{"formula": "tetragonal LaNiBN", "sg": "P4/nmm", "case": "(100) facet, film thickness 3.7 Å", "xc": "DFT (LDA)", "surface formation energy [J/m^2]": 1.78}
{"formula": "tetragonal Cd2MgSe3", "sg": "I-4m2", "case": "(100) facet, film thickness 4.3 Å", "xc": "PET-OMat-S+D3(BJ) (machine-learned potential)", "surface formation energy [J/m^2]": 0.45}